Calculated properties

[r²SCAN+rVV10] ordered Mg0.75Cd0.25Te (space group #215), point defect Gd_Cd, an ordered alloy: d_min(Gd–Te), q = 0 = 2.99 angstrom, gadolinium displacement from the lattice site in the 0 charge state = 0.02 angstrom
[DFT-HSE06] BiSbTe3 (space group #10), point defect Gd_Bi, an ordered alloy: d_min(Gd–Te), q = 0 = 3.10 angstrom, gadolinium displacement from the lattice site in the 0 charge state = 0.13 angstrom